formula, space group, system, method, remark, result
Ta2VNi, P4/mmm, -, GGA-PBEsol, -, elastic Debye temperature 290.9 K
CsZn4BiAs2, P4/mmm, -1% uniaxial strain along [001], PET-OMat-S (machine-learned potential), without LO-TO splitting, top optical phonon 203 cm⁻¹